LDA gives the (100) surface of Ba2MgBi2 [Cmc21] (9.9 Å film) an EA of 3.3 eV.